Compound	Space group	Method	Bader partial charge averaged over Tl sites [e]	Bader partial charge averaged over Pa sites [e]	Bader partial charge averaged over V sites [e]	Bader partial charge averaged over Se sites [e]
Tl3PaV2Se6	C2/m	r2SCAN+rVV10	0.55	2.11	1.25	-1.04